- interstitial O in amorphous InGaZnO4 (cooled at 270 K/ps), at a site where it rests at charge 0 as a peroxide ion, with O bonded to In at 2.17 Å, In at 2.23 Å, In at 2.24 Å, and O bonded to Ga at 1.90 Å, In at 2.25 Å: r2SCAN (remark: a learned potential made the glass; not checked against measurements, and a related check on crystals missed; a single hole may be bound too weakly; one site in one model; a lower form of another sort isn't counted) (-1/0) level's depth below the conduction band minimum 0.62 eV, (-2/-1) level's depth below the conduction band minimum 1.20 eV, (-1/0) level relative to the valence band maximum 0.67 eV, (-2/-1) level relative to the valence band maximum 0.09 eV